Simulation summary

r²SCAN + a Boltzmann size-effect model predicts that CaCo2Si2 [I4/mmm] ((110) top surface, current along [1-10], single crystal with fully diffuse surfaces) (remark: not checked against measurements; its bulk resistivity comes from a calculation that missed its lab check) has an electrical resistivity at T = 295 K for a square cross-section interconnect line with 5 nm width of 51.2 micro-ohm cm, an electrical resistivity at T = 295 K for a square cross-section interconnect line with 10 nm width of 32.6 micro-ohm cm and an electrical resistivity at T = 295 K for a square cross-section interconnect line with 20 nm width of 23.1 micro-ohm cm.

TASK gives an O vacancy near the interface of amorphous Al2O3 on amorphous In3GaZn2O8 (0.4 Å into the amorphous Al2O3 from interface 1) (remark: one site in one model; shallow levels aren't counted; a lower structure may be missing) a stable charge state across the a-In3GaZn2O8 band gap of 2 e.

ωB97X-D3(BJ) predicts that gaseous HfF4(PMe3)⁺ (doublet, cation of: tetrafluoro(trimethylphosphine)hafnium) has a ZPE of 3.314 eV.

transition-state theory on rev-vdW-DF2//r²SCAN+rVV10 predicts that the reaction N-H* + SiMe2(NMe2)2 → N-SiMe(NMe2)2* + CH4 (first ligand exchange) on β-Si3N4(0001) bearing 6.0 NH2 groups and 6.0 NH groups per nm² (periodic surface cell, 1.50 nm²) (remark: r2SCAN+rVV10 missed its lab check on barriers) has a log10 of the rate constant in s⁻¹ from the adsorbed state at 100 °C of -23.3, a log10 of the rate constant in s⁻¹ from the adsorbed state at 200 °C of -15.9, a log10 of the rate constant in s⁻¹ from the adsorbed state at 300 °C of -11.1 and a log10 of the rate constant in s⁻¹ from the adsorbed state at 400 °C of -7.7.

CCSD(T)//ωB97X-D3(BJ) gives the process CF3CH2CH3(g) + e⁻ → CH3CH2CF2(g) + F⁺(g) + 2e⁻ (parent molecule: 1,1,1-trifluoropropane) a thermochemical threshold Eth(0 K) of 22.79 eV.

PBEsol (partly with r²SCAN force constants) + T-matrix and Boltzmann transport gives Co on In's site in zinc-blende InP [F-43m] (charge -1, 3 unpaired electrons, no free-carrier scattering, 1e20 defects/cm³) (remark: the same calculation in r2SCAN missed its lab check on dopants that give free carriers; the defect's scattering is probably a little low; leaves out scattering by the defect's spin or reorientation) a lattice thermal conductivity κL at 300 K for a boundary mean free path of 20 nm of 3.59 W/(m·K), a lattice thermal conductivity κL at 300 K for a boundary mean free path of 100 nm of 7.97 W/(m·K) and a lattice thermal conductivity κL at 300 K for a boundary mean free path of 1000 nm of 17.1 W/(m·K).

BEEF-vdW on rev-vdW-DF2 geometries gives an ordered monolayer of the phosphonic acid C11H25O3P (R-PO(OH)2 → RPO3H* + H*, R = undecyl, H* on a surface anion) on pristine α-Al2O3(0001) (Γ = 3.41 molecules nm⁻², 2/cell) (remark: this kind of calculation missed its lab check; such changes were mostly too negative; protons moved, so the layer isn't quite the equation's product; includes a rearrangement of the surface) a work function shift ΔΦ on coating (vacuum-level step, excluding band bending) of 0.16 eV.

HSE06 hybrid DFT gives diffusion of O-site S via O vacancies in monoclinic hafnium(IV) oxide [P21/c] (path: the lowest for long-range travel within one plane, charge +2) (remark: a rival form or path lies close; not checked against measurements) a ΔVm (> 0 if the migration barrier rises under compression) of 4.6 Å³, a ∂Em/∂ε_biax in the (001) plane, tensile strain positive of -17 meV/% and a strain derivative of the migration barrier for uniaxial stress along [100] (tensile strain positive) of 29 meV/%.

HISS gives V_N near the Si4O5N2/Si(001) interface (a-Si4O5N2 side, 3.4 Å from interface 1, site with 3 Si nearest neighbors) (remark: one site in one model; the defect moves or rebonds away from this site; includes a wider rearrangement of the stack; the same calculation in HSE06 missed its lab check) an effective electron correlation energy, U_eff, of the defect in charge state 0 of -0.06 eV.

r²SCAN+rVV10//rev-vdW-DF2 predicts that the elementary step Al(CH3)I* + * → AlI* + CH3* on Mo(111) (remark: this method puts whole depositions too far uphill) has a ΔEr (each adsorbed species calculated separately) of -0.10 eV.

r2SCAN meta-GGA gives interstitial Si in C [Fd-3m] (remark: this charge state isn't settled) a Q_Bader(Si), q = 0 of 3.09 e.

optB88-vdW//rev-vdW-DF2 predicts that the reaction Ru(Cp)* → Ru(cyclo[CCHCHCHCH])* + H* on Ru(0001) precovered with 3.9 N per nm² (cell cross-section 1.02 nm^2) (remark: the same calculation in rev-vdW-DF2 missed its lab check on clean surfaces' barriers; the layer rearranges into a higher form than its reference, and a lower one may exist; the search may have missed a lower arrangement of the layer) has a forward activation barrier from the adsorbed reactant of 1.28 eV and a reverse reaction barrier with respect to separately adsorbed products of 0.46 eV.

PBEsol on r²SCAN+rVV10 geometries predicts that a shorted FeCAP made of (111)-oriented Pca21 Hf0.5Zr0.5O2 and Ru(0001) electrodes (6 cation planes thick, ordered alloy, hcp Ru strained to fit the film, abrupt single-domain model, polarization counted from cubic fluorite, with Y in place of all the outermost cations and 1/2 O removed for each outermost cation at its top interface, polarized toward the top interface) (remark: the same calculation in HSE06 missed its lab check) has an electron Schottky barrier height with polarization pointing away from the interface of 1.51 eV, an n-type SBH (polarization into the interface) of 1.78 eV, a Schottky barrier for holes ΦBp (P away from the contact) of 2.45 eV and a φBp at the interface where P points from the film into the electrode of 2.18 eV.

HSE06 on r²SCAN geometries gives a Zn atom (bonded to 5 O; 3.77 Å from the defect) at interstitial H (charge +1; as a hydroxyl; nearest metals In at 2.5 Å, Ga at 2.7 Å, In at 2.7 Å, In at 2.9 Å and Ga at 2.9 Å) in amorphous mixed oxide of indium, gallium and zinc in the atomic proportions 2:1:2 (remark: such values missed their lab check; a learned potential made the glass) a ⁶⁷Zn quadrupole coupling constant (C_Q) of 26.7 MHz.

RPBE//r²SCAN+rVV10 gives the etch reaction 1/2 La2O3(s) + 3 HCl(g) + PEt3(g) → LaCl3(PEt3)(g) + 1.5 H2O(g) of bulk La2O3 [P-3m1] (remark: only r2SCAN+rVV10 has a lab check's verdict) a ΔE_rxn per atom removed (overall reaction) of -1.44 eV.

harmonic transition-state theory on rev-vdW-DF2 gives the reaction SiClI3* → SiI3* + Cl* on Si-terminated ZrSi2(021) (axes c < a < b) (remark: this method missed its lab check on barriers; the path may rise further; only an estimate, as no saddle converged) a decadic logarithm of the forward rate coefficient in s⁻¹ at 200 °C of 11.7, a decadic logarithm of the forward rate coefficient in s⁻¹ at 300 °C of 11.7, a decadic logarithm of the forward rate coefficient in s⁻¹ at 400 °C of 11.7, a log10 of the reverse rate coefficient in s⁻¹ per surface site at 300 °C, for unit coverages of the reacting species of -1.4 and a log10 of the reactive sticking probability at 300 °C of 0.0.